Computed values

compound & space group & case & theory & remark & result \\
\hline
gaseous SbMe2(OSiMe3) & - & name: dimethyl(trimethylsiloxo)antimony & r2SCAN-D4//ωB97X-D3(BJ) & not checked against measurements; the ion is at best metastable & AEA 0.09 eV; vertical photodetachment energy of the anion 1.25 eV \\
AlN(10$\bar{1}$0) with 1 ML NH$_{2}$ atop surface Al and 1 ML H atop surface N (one per site) & - & band of the wag of NH2 bonded to Al (the lower in wavenumber of 2 such; one mode per cell) at the reacting site after the step N-H* + HfCl4 → N-HfCl3* + HCl, 0.9 nm² cell & PBEsol & not checked against measurements; the product may have lower forms; less sure, as it couples to atoms that were held & infrared band strength per cell for out-of-plane polarisation 2.0 km/mol \\
Ge(001)-(2×1):H surface, apart from the reacting sites & - & reaction SiH2Cl* + H* → SiH2* + HCl(g) (elimination from an adsorbed fragment; the group's Cl leaves with the other site's H) at the two atoms of one dimer (Ge-SiH2Cl and Ge-H), 2.56 nm² cell & r2SCAN+rVV10 & the path's product lies well above the lowest & zero-point vibrational contribution to the energy of reaction to the separated products -0.08 eV \\
bare Nb(110) surface & - & reaction CoCp(CO)2 → Co(C5H5)(CO)* + CO* (dissociative adsorption), 1.23 nm² cell & RPBE//r2SCAN+rVV10 & not checked against measurements & adsorption energy prior to reaction, negative for binding -3.18 eV; energy of reaction, from isolated reactants to product -3.07 eV; product energy referenced to the separated reactants, at the energetically preferred site found -3.38 eV \\
reaction HI* → H* + I* on Ru(0001) precovered with 2.5 acac per nm² & - & 1.59 nm² cell, acac: acetylacetonate & RPBE//rev-vdW-DF2 & the layer rearranges into a higher form than its reference, and a lower one may exist; a lower path, on which other bonds change too, may exist; the saddle is mainly another motion than the bond's breaking & reverse barrier referenced to the products adsorbed separately 3.02 eV \\
reaction Hf(CH3O)(MeCp)* → Hf(CH3O)* + (MeCp)* on Si-terminated HfSi(210) (axes b < c < a) & - & - & optB88-vdW//rev-vdW-DF2 & the same calculation in rev-vdW-DF2 missed its lab check; DFT didn't follow the whole path & reaction barrier measured from the adsorbed reactant 2.02 eV \\
hydroxylated monoclinic HfO2(-111), with 2.3 terminal OH, 2.3 bridging OH and 2.3 H2O per nm² & - & surface Hf atom (bonded to 6 O, and to O of the adsorbate; 1.9 Å below the adsorbate-free surface's top heavy atom) beside reacted acetylacetone (enol) (split into C5H7O2 (on Hf) and H (on O)), coverage 0.76 per nm² & HSE06 ΔSCF on r2SCAN+rVV10 geometries & its lab check passed, but had no case like this; its calibration, in a metal, may not carry over; other products may be lower; less sure for a transition metal in a compound & BE(Hf 4f7/2) relative to E$_{vac}$ of the surface prior to adsorption (single-line experimental calibration) 21.15 eV \\
C interstitial near the nitrided SiO$_{2}$/4H-SiC interface on the polar faces & - & 0.6 Å into the amorphous SiO2 from interface 2, the C face, (000-1), of 4H-SiC against nitrided SiO2, bonded to 2 C at charge +2, bonded to 1 C + 3 Si at charge -2 & HSE06 & one site in one model; one charge is only metastable; includes a wider rearrangement of the stack; the defect moves or rebonds away from this site; not converged with the cell's size; its depth differs with its charge; this method missed its lab check & +2/+1 CTL referenced to the 4H-SiC VBM -1.42 eV; +2/+1 transition level below the CBM of 4H-SiC 4.56 eV; thermodynamic transition level ε(+2/+1) relative to the valence band maximum of amorphous SiO$_{2}$ 0.86 eV; E$_{CBM}$(a-SiO$_{2}$) − ε(+2/+1) 6.61 eV \\
InGaZnO4 & P2/m & Zn on Ga's site next to a vacancy of Ga, with its cations ordered, net spin 1 μB at charge -1 and 0 μB at charge -2 & HSE06 & one charge is never the lowest (negative U); the spin is unsure; the pair isn't bound at some charges & ΔQ (-1/-2) 6.31 amu^½ Å; max. atomic displacement, -1/-2 0.61 Å \\
reaction Ni(tmeda)Cl2(g) + 3 SiH4(g) → NiSi2(s) + tmeda(g) + SiCl2(g) + 6 H2(g) & - & tmeda: tetramethylethylenediamine & rev-vdW-DF2 & this method missed its lab check, putting depositions too far uphill & reaction energy without zero-point or thermal corrections -0.99 eV; thermodynamic driving force as ΔG of reaction at 200 °C, each gas at 1 bar -3.70 eV; thermodynamic driving force as ΔG of reaction at 300 °C, each gas at 1 bar -4.19 eV; thermodynamic driving force as ΔG of reaction at 400 °C, each gas at 1 bar -4.70 eV \\
an extra O atom in amorphous Ru70Ta30 & - & in one cell, at the most stable site, with nearby atoms Ta 2.02, Ta 2.07, Ta 2.09, Ru 2.27 Å away & r²SCAN & a most stable site has a host atom moved to another place, and a lower one may have been missed; a learned potential made the glass & O Bader charge -1.23 e; estimated oxygen partial volume v_O 6.2 Å^3; largest shift in a host atom's position (one ruthenium atom) 3.18 Å \\
W/Ir(100), single adatom at a close-packed step & - & - & PBEsol & the adatom is metastable, as it's lower once it enters or rearranges the surface & energy at the lower step edge relative to the terrace -0.333 eV \\
hydroxylated α-Al$_{2}$O$_{3}$(0001) slab bearing 15.3 bridging OH per square nanometer of surface & - & band of the C-C stretch of CH bonded to two C and Ru (mixed with the bend of CH bonded to two C and Ru; the lower in wavenumber of 2 such; 2 modes per cell) at the reacting site after the step O-H* + Ru(EtCp)2 → O-Ru(EtCp)* + EtCpH, 1.4 nm² cell & r2SCAN+rVV10 & such values missed their lab check in r2SCAN+rVV10; the product may have lower forms & ν̃_harm of the band's lowest-wavenumber component 1371 cm⁻¹; harmonic wave number of the uppermost mode in the band 1403 cm⁻¹ \\
bare Mo(110) surface & - & band of the rock of CH3 bonded to Si (mixed with the rock of CH3 bonded to Mo and Si; the higher in wavenumber of 2 such; one mode per cell) at the reacting site before the step F* + SiMe3* → SiMe3F (earlier: SiMe3F dissociates at its bond to F), 1.1 nm² cell & rev-vdW-DF2 & not checked against measurements & infrared band strength per cell for out-of-plane polarisation 0.2 km/mol \\
wurtzite gallium nitride & No. 186 & arsenic-on-nitrogen substitution adjacent to a boron-on-gallium substitution (AsN–BGa), charge +2, C1 symmetry & RPBE at r2SCAN's lattice & - & average B–N bond length over 3 bonds to the defect B 1.541 Å \\
Si(100)-(2×1), with one F on each dimer atom & - & N atom (in C2H6N; bonded to 2 C, and to Si of the surface) of reacted Ta(NMe2)5 (split into C8H24FN4Ta (with F from the slab, with no bond to the surface) and C2H6N (on Si)), coverage 0.85 per nm² & PBEsol ΔSCF on r2SCAN+rVV10 geometries & not checked against measurements; other products may be lower & nitrogen 1s core-level binding-energy shift relative to N bonded to 2 C and Ta in gaseous Ta[N(CH3)2]5, mean of 5 atoms of this kind 1.07 eV \\
reaction Rh(C2H4)2(acac)* → Rh(C2H4)(acac)* + C2H4* on Rh(111) precovered with 11.4 Al per nm² & - & 1.57 nm² cell, acac: acetylacetonate & harmonic transition-state theory on RPBE//rev-vdW-DF2 & the layer has a lower arrangement that the search missed; the barrier may be far too high, as the path may not begin at the reactant's lowest pose; the surface itself rearranges; the search may have missed a lower arrangement of the layer; may be too fast, as any rise to the separated fragments isn't counted & log10 of the reaction probability per incident gas molecule at 300 °C 0.0 \\
amorphous ternary oxide containing indium and gallium in a mole ratio of 1 to 1 & - & O atom (neighbours Ga at 1.84 Å (which has 4 O), Ga at 1.85 Å (4 O), In at 2.20 Å (6 O)), defect-free, quenched sample 6, 1 eV broadening, energy scale calibrated to ZnO's measured peak & r2SCAN with a full core hole & such values missed their lab check; a learned potential made the glass & X-ray absorption onset E$_{onset}$ at the O K edge (0.25 Mb criterion) 532.47 eV; absorption-weighted mean photon energy ⟨E⟩ at the O K edge from 528 to 548 eV 538.74 eV; energy position of peak 1 of 4 in the O K-edge X-ray absorption near-edge structure 534.4 eV; energy of the 2nd of 4 maxima in the oxygen K-edge X-ray absorption spectrum 536.8 eV; energy of the 3rd of 4 absorption maxima at the oxygen K edge 538.5 eV; O K-edge XANES peak energy (peak 4 of 4) 543.3 eV \\
wurtzite ZnO & P63mc & Ag on Zn's site next to Ga on Zn's site, charge +1, spin 1/2, about C1 symmetry, nucleus: O with 4 Zn at 1.97 to 2.02 Å, 3.04 Å from the atom with the most spin & r2SCAN on HSE06 geometries & in a test radical the isotropic part was over 25% off the all-electron value & ¹⁷O isotropic hyperfine coupling constant -10.4 MHz; ¹⁷O dipolar hyperfine coupling T (A∥ = a$_{iso}$ + 2T) -2.41 MHz \\
cubic yttrium oxide & - & zinc-on-yttrium substitution (ZnY), on the Y site with 6 O neighbours at a mean 2.28 Å, net spin 2 μB at charge +1 and 1 μB at charge 0 & HISS & the same atoms are lower as another defect; this method missed its lab check & charge-state transition level (+/0) referenced to the VBM 1.39 eV; donor ionization energy (+/0) 5.03 eV \\
amorphous In-Ga-Zn-O (In:Ga:Zn = 1:1:2) & - & O atom (bonded to 1 In, 1 Ga and 2 Zn at 1.87 to 2.18 Å), defect-free, quenched sample 7 & r2SCAN with semicore states & such values missed their lab check; a learned potential made the glass & oxygen-17 quadrupolar coupling C_Q -3.05 MHz \\
extra Ge atom in amorphous SiOₓ with x = 1.5 & - & Fermi level at mid-gap & PBEsol on r2SCAN geometries & not checked against measurements; the glass is a bond-switching model; no lower charge was tried & lowest-energy charge state 0.00 e \\
4H-silicon carbide & - & lanthanum-on-carbon substitution (LaC), 4H polytype, hexagonal (h) C site, charge +2, 1 unpaired electron, La relaxed off the site, no free-carrier scattering, 1e20 defects/cm³, averaged over directions & PBEsol (partly with r2SCAN force constants) + T-matrix and Boltzmann transport & the same calculation in r2SCAN missed its lab check on dopants that give free carriers; the defect's scattering is probably a little low; leaves out scattering by the defect's spin or reorientation; from a small supercell, whose images affect the defect strongly; sensitive to a small gap between the defect's levels & suppression of the phonon thermal conductivity at 300 K 77 %; thermal resistivity increment ΔW (300 K) 8.1 m K/kW \\
a single Cu adatom on Ag(111) under 1.5% of biaxial tension & - & - & RPBE & not checked against measurements & E$_{a}$ for hopping along the fast-diffusion direction 0.074 eV \\